{"formula": "substitutional nitrogen impurity (N_O) in an amorphous oxide of Ga and Zn in the atomic ratio 5:1", "case": "O site, d(Ga–O) = 1.84, 1.86 Å and d(Zn–O) = 2.03 Å in the defect-free cell", "xc": "HISS", "remark": "a learned potential made the glass; not checked against measurements, and a related check on crystals missed; one site in one model", "(+/-) thermodynamic transition level below the conduction band edge [eV]": 2.23, "(+/-) thermodynamic transition level above the valence band edge [eV]": 2.41}
{"formula": "amorphous HfSiO4", "case": "one He atom, at one cell's bottleneck, in a ring of 2 Hf, 3 Si and 5 O atoms, centred 2.28 Å from the nearest atom of the undisturbed glass, closest contact He to O 2.39 Å", "xc": "r2SCAN on r2SCAN+rVV10 geometries", "remark": "not checked against measurements; a learned potential made the glass", "percolation barrier for permeation through the glass, measured from the free gas [eV]": 0.29, "energy barrier for diffusion along the easiest path through the glass (highest point minus lowest-energy site) [eV]": 0.29}
{"formula": "beta-silicon nitride", "case": "Al_Si–C_Si, q = -1", "xc": "r2SCAN meta-GGA", "remark": "such values missed their lab check", "mean initial-state Si 2p binding energy shift of 2 atoms at 3.2 Å from the defect centre, relative to the pristine crystal [eV]": -0.34, "mean initial-state Si 2p binding energy shift of 2 atoms at 3.3 Å from the defect centre, relative to the pristine crystal [eV]": -0.80, "mean initial-state Si 2p binding energy shift of 2 atoms at 3.6 Å from the defect centre, relative to the pristine crystal [eV]": -0.73, "initial-state Si 2p core-level shift ΔE_B with respect to the perfect crystal for the atom at 4.2 Å from the defect centre [eV]": -0.66, "mean initial-state Si 2p binding energy shift of 2 atoms at 4.3 Å from the defect centre, relative to the pristine crystal [eV]": -0.31}
{"formula": "Na2Si2O5 glass", "case": "reaction Na-O + H2O → Na-OH + H-O of one molecule with one Na-O bond, averaged over 3 representative bonds", "xc": "r2SCAN+rVV10", "remark": "this method missed its lab check on reaction energies; a learned potential made the glass; the search is unsure in glasses with a metal; many such bonds gave no path; at some sites the attacked bond doesn't fully break", "energy change on reaction, starting from the free gas and the gas-free glass (negative when favoured) [eV]": 0.26}
{"formula": "α-quartz SiO2(0001) with a geminal silanol surface concentration of 9.7 × 10¹⁴ cm⁻²", "case": "N atom (in C8H25N4Zr; bonded to 2 C and Zr; one of 3 alike) of reacted Zr(NMe2)4 (turned into C8H25N4Zr (with H from the slab, on O)), 0.70 nm⁻² coverage", "xc": "PBEsol ΔSCF on r2SCAN+rVV10 geometries", "remark": "its lab check passed, but had no case like this; other products may be lower", "E_B(N 1s) (adsorbate-free surface E_vac = 0, calibrated to one experimental line) [eV]": 402.76}
{"formula": "a-InGaZnO4 (low density, 4.75 g/cc)", "case": "O atom (bonded to 1 In and 3 Zn; 3.04 Å from the defect) at an O vacancy (charge +2; the missing O was bonded to 1 Ga and 2 Zn; nearest metals Ga at 2.5 Å, Zn at 2.8 Å, Zn at 2.9 Å, In at 3.0 Å and Ga at 3.7 Å)", "xc": "r2SCAN meta-GGA", "remark": "such values missed their lab check; a learned potential made the glass", "C_Q(¹⁷O) [MHz]": -2.61, "η_Q": 0.50}
{"formula": "the reaction MoNF3* + H* → MoNF2* + HF* on Mo/N-terminated β-Mo2N(001)", "xc": "rev-vdW-DF2", "remark": "this method puts whole depositions too far uphill", "reaction energy with each species adsorbed separately [eV]": 1.92}
{"formula": "hydroxylated wurtzite ZnO(0001), with 5.6 bridging OH per nm²", "case": "reaction OH* + aniline → NHPh* + H2O (surface group's replacement), 1.08 nm² cell", "xc": "r2SCAN+rVV10", "remark": "not checked against measurements; the polar slab has an unscreened field; the product isn't quite the equation's", "E_rxn (separated products vs. separated reactants) [eV]": 0.11, "energy of reaction from isolated reactants to adsorbed products, before any product desorbs [eV]": -1.27, "desorption energy of the gaseous product [eV]": 1.38}
{"formula": "gaseous MoCl2(NMe2)", "case": "name: dichloro(dimethylamido)molybdenum", "xc": "ωB97X-D3(BJ)", "stockholder (Hirshfeld) charge on Mo [e]": 0.55, "Hirshfeld atomic charge of each Cl [e]": -0.28, "Hirshfeld group charge q(NMe₂) [e]": -0.01, "Hirshfeld spin population ρ_spin(Mo)": 2.71, "Hirshfeld N_α − N_β for each Cl atom": 0.11, "Hirshfeld spin population on the dimethylamido ligand": 0.07}
{"formula": "bare Ge(100), with buckled dimers (p(2×2))", "case": "Cl atom (in BCl2; bonded to B; one of 2 alike) of reacted BCl3 (split into BCl2 (on Ge) and Cl (on Ge)), coverage 0.78 per nm²", "xc": "r2SCAN on r2SCAN+rVV10 geometries", "remark": "other products may be lower", "Bader charge on Cl in the ground state [e]": -0.70}
{"formula": "gaseous Pb(OH)4", "case": "name: tetrahydroxolead", "xc": "r2SCAN-D4//ωB97X-D3(BJ)", "remark": "not checked against measurements", "VIE [eV]": 10.43, "ionization energy (adiabatic) [eV]": 10.15, "vertical electron affinity [eV]": 1.38, "adiabatic electron affinity EA_ad [eV]": 2.40, "vertical electron detachment energy of the anion [eV]": 3.23}
{"formula": "decomposition of adsorbed CH2C(CH)O to adsorbed CH2CO and adsorbed CH on the Ir(111) surface", "xc": "r2SCAN+rVV10//rev-vdW-DF2", "remark": "the same calculation in rev-vdW-DF2 missed its lab check", "E_TS − E_IS, with the adsorbed reactant as initial state [eV]": 0.41}
{"formula": "interstitial H in the near-interface region of a pseudomorphic Al0.25Ga0.75N/GaN(0001) heterostructure", "case": "2.5 Å into the Al0.25Ga0.75N from interface 1, the Ga face, (0001), of GaN against Al0.25Ga0.75N, bonded to 1 N at charge +1, bonded to 3 Ga at charge -1", "xc": "HSE06 hybrid DFT", "remark": "one site in one model; this method missed its lab check", "+1/-1 CTL relative to the GaN VBM [eV]": 2.74, "(+1/-1) charge transition level below the CBM of GaN [eV]": 0.47, "+1/-1 CTL relative to the Al0.25Ga0.75N VBM [eV]": 2.93, "(+1/-1) charge transition level below the CBM of Al0.25Ga0.75N [eV]": 0.78}
{"formula": "reaction Al(N(CH3)2)2(Cp)* → Al(N(CH3)2)(Cp)* + N(CH3)2* on Al-terminated Al3Ti(110)", "xc": "harmonic transition-state theory on RPBE//rev-vdW-DF2", "base-10 logarithm of the forward reaction rate constant in s⁻¹ at 200 °C": 9.7, "base-10 logarithm of the forward reaction rate constant in s⁻¹ at 300 °C": 10.3, "base-10 logarithm of the forward reaction rate constant in s⁻¹ at 400 °C": 10.8, "300 °C reverse rate constant per site at unit coverages, log10(k/s⁻¹)": 3.0, "base-10 logarithm of the reactive sticking coefficient at 300 °C": -4.9}
{"formula": "amorphous InZnO_x (In/Zn = 1/2)", "case": "In atom (neighbours O at 2.03, 2.15, 2.23 and 2.23 Å; H at 1.79 Å; nearest metal Zn at 2.87 Å; 1.79 Å from the defect) at an O vacancy holding one H (charge -1; as H on metal; the missing O was bonded to 4 In; nearest metals In at 1.9 Å, In at 2.2 Å, In at 2.3 Å, In at 2.7 Å and Zn at 2.9 Å)", "xc": "r2SCAN ΔSCF", "remark": "not checked against measurements; a learned potential made the glass; it may ionize in a larger cell; metals trap two of the electrons, and in HSE06 such forms are almost never as stable as charge +1; without the cell's charged background, about 0.2 eV higher per unit of positive charge", "ΔE_B(In 3d) with respect to the pristine-film In average [eV]": -0.04}
{"formula": "bare Pnma-NiSi(010) (shortest cell edge along b)", "case": "surface Ni atom (bonded to 4 Si, and to C and Al of the adsorbate; 0.3 Å above the adsorbate-free surface's top heavy atom) beside intact adsorbed AlMe3, 0.89 nm⁻² coverage", "xc": "r2SCAN+rVV10", "remark": "the thin slab distorts; the surface is metastable, as it has a lower form; at best metastable, as a reacted form is lower", "Ni-Si bond length (min) [angstrom]": 2.24, "Ni-Si bond length (max) [angstrom]": 2.39, "d(Ni–C_ads) [angstrom]": 2.20, "d(Ni–Al_ads) [angstrom]": 2.40}
{"formula": "twin boundary on (33-61) in WC-type MoP", "xc": "r2SCAN meta-GGA", "largest interstitial void radius, measured to the nearest nucleus [angstrom]": 2.33}
{"formula": "amorphous fluorinated silicon oxide (SiOF) with 7 at.% fluorine (simulation cell Si36F8O68)", "case": "one NH3 molecule, deepest energy well in a single cell, centered 2.16 Å from the closest atom of the undisturbed matrix, with a closest contact of 2.01 Å between H and F", "xc": "PBE0-D3(BJ) on r2SCAN+rVV10 geometries", "remark": "not checked against measurements; the glass is a bond-switching model", "dissolution energy (referenced to the free gas, negative if favorable) [eV]": -0.44}
{"formula": "threefold-coordinated Ge with a dangling bond, bonded to two Ge and one Si, near the interface of SiO2 on strain-relaxed Si0.25Ge0.75(001)", "case": "0.5 angstroms inside the Si0.25Ge0.75 from interface 2", "xc": "HISS", "remark": "one site in one model; the same calculation in HSE06 failed its lab check on Si and SiC", "0/-1 CTL relative to the Si0.25Ge0.75 VBM [eV]": 0.30}
{"formula": "Ta(N(CH3)2)4(NH2) adsorbed on N-terminated ε-TaN(10-11)", "xc": "rev-vdW-DF2", "remark": "some starts fell apart, so it may be short-lived", "Bader charge on the adsorbate (net) [e]": -0.30, "adsorption-induced work function shift Δφ for a surface area of 1.96 nm² per adsorbate [eV]": -1.08, "highest harmonic wavenumber of the adsorbate [1/cm]": 3403}
{"formula": "In-Ga-Zn oxide (amorphous, 2:1:1 metal atomic ratio)", "case": "O atom (bonded to 2 In and 1 Ga; 3.91 Å from the defect) at an O vacancy (charge 0; the missing O was bonded to 3 In; nearest metals In at 1.7 Å, In at 1.9 Å, In at 2.3 Å, In at 3.1 Å and Ga at 3.3 Å)", "xc": "HSE06 on r2SCAN geometries", "remark": "such values missed their lab check; a learned potential made the glass", "C_Q(¹⁷O) [MHz]": 4.17}
{"formula": "amorphous InZnO_x (In/Zn = 1/1)", "case": "Zn atom (bonded to 5 O; 3.30 Å from the defect) at an O vacancy holding one H (charge +1; as H on metal; the missing O was bonded to 4 In; nearest metals In at 2.1 Å, In at 2.2 Å, In at 2.2 Å, In at 2.4 Å and Zn at 3.5 Å)", "xc": "HSE06 on r2SCAN geometries", "remark": "such values missed their lab check; a learned potential made the glass", "⁶⁷Zn NMR quadrupolar coupling parameter C_Q [MHz]": -12.3}
{"formula": "gaseous GeCl2(NEt2)⁺", "case": "singlet, cation of: dichloro(diethylamido)germanium", "xc": "ωB97X-D3(BJ)", "remark": "the ion is at best metastable", "stockholder (Hirshfeld) charge on Ge [e]": 0.64, "Hirshfeld atomic charge of each Cl [e]": 0.04, "sum of Hirshfeld atomic charges over the diethylamido ligand [e]": 0.27}
{"formula": "molybdenum (110) surface with an ordered (2×1) oxygen adlayer in three-fold hollows at half-monolayer coverage", "case": "reaction Ru(dmbd)(CO)3 → C9H9O3Ru* + H* (by C-H scission, on the surface's metal atoms; Ru(dmbd)(CO)3 = tricarbonyl(2,3-dimethylbutadiene)ruthenium), 1.12 nm² supercell, gas pressure 10 Pa", "xc": "transition-state theory on r2SCAN+rVV10", "remark": "this method missed its lab check on sticking probabilities; with estimated vibrations", "log10 of the rate constant of the reverse reaction in s⁻¹ at 250 °C": 8.3, "log10 of the reaction probability per impingement at T = 250 °C": -2.9}